## CuAgCdSnS2Se2 (P1)
HSE results
excess enthalpy over a mechanical mixture of C2 Ag2CdSnS2Se2 and C2 Cu2CdSnS2Se2: 1.184 meV atom⁻¹